Calculated properties

| formula | space group | system | functional | shear modulus [GPa] | Young's modulus [GPa] |
|---|---|---|---|---|---|
| C14 TaMn2 | - | no spin | r2SCAN meta-GGA | 76 | 209 |
| Li1 Os1 | P-6m2 | - | r2SCAN meta-GGA | 62 | 165 |
| LaVO4 | Cmcm | - | r2SCAN meta-GGA | 30 | 82 |
| As4 Be4 Li1 Rb3 | Cm | - | r2SCAN+rVV10 | 13 | 32 |
| Be9 Ni1 | R-3m | - | r2SCAN meta-GGA | 117 | 274 |
| Ge1 Mg1 Sc1 | Pnma | - | r2SCAN meta-GGA | 53 | 129 |
| niobium diantimonide | C2/m | - | DFT (PBE) | 69 | 168 |
| Cs1 La1 Te2 | R-3m | - | r2SCAN+rVV10 | 15 | 39 |
| cobalt monoboride | Pnma | - | r2SCAN meta-GGA | 165.2 | 424 |
| Cr1 Hg3 O8 Pb2 | P21/c | - | r2SCAN+rVV10 | 19 | 51 |
| YNiSi3 | Cmcm | - | r2SCAN meta-GGA | 94 | 226 |
| N2 Sc1 Ta1 | P63/mmc | - | r2SCAN meta-GGA | 211.5 | 511 |
| As1 Ge1 Ir2 Sr1 | P4/nmm | - | r2SCAN meta-GGA | 42 | 104 |
| disodium diselenide | P63/mmc | - | r2SCAN+rVV10 | 14 | 36 |
| Sc(HF2)F2 | R3 | - | r2SCAN meta-GGA | 13 | 32 |
| ReB2-type tungsten diboride | - | - | DFT (PBE) | 260.3 | 611 |
| Ga2 Na1 | Imma | - | r2SCAN meta-GGA | 23 | 58 |
| Cd2ThSe4 | Cccm | - | r2SCAN+rVV10 | 27.3 | 71.9 |
| Ge1 Hf3 O8 | I-42m | - | r2SCAN meta-GGA | 54 | 149 |
| Cs2HgSnPo4 | C2 | - | r2SCAN+rVV10 | 5 | 13 |
| Cl2 Li1 Sc1 | P63/mmc | - | r2SCAN meta-GGA | 38.4 | 92 |
| C1 Hf1 O4 | I41/amd | - | DFT (PBE) | 111.3 | 283 |
| CoPtRh2O6 | R3 | - | r2SCAN+U | 93 | 246 |
| CoAlO3 | C2/m | - | r2SCAN+U | 105 | 270 |